Computed values

| crystal | symmetry | system | method | work function Φ [eV] |
|---|---|---|---|---|
| TiSi2-type RuAl2 (100) | - | t_film = 10.6 Å | SCAN | 4.66 |
| CaRhZn (010) | #62 | t_film = 4.4 Å | r2SCAN+SOC | 3.18 |
| Sr3NiAu (010) | #12 | t_film = 8.2 Å | DFT (PBEsol) | 2.51 |
| LaBi3 (100) | #139 | t_film = 9.4 Å | r2SCAN+SOC | 3.56 |